BEEF-vdW on rev-vdW-DF2 geometries run on bare Ir(111), ordered monolayer of the phosphonic acid C6H2F5O3P (R-PO(OH)2 → RPO3H* + ½ H2, R = pentafluorophenyl), 3.93 molecules per nm², 2 per cell (remark: this kind of calculation missed its lab check; such changes were mostly too negative) finished: change in work function on coating = -0.61 eV